Calculated properties

F/Ag(111) with 6.9 F atoms nm⁻² adsorbed on the originally clean surface (0.86 nm² surface cell) was studied in RPBE//r²SCAN+rVV10 (remark: r2SCAN+rVV10 missed its lab check on level shifts), where its work function equals 6.69 eV and its Φ(modified) − Φ(unmodified) equals 2.43 eV.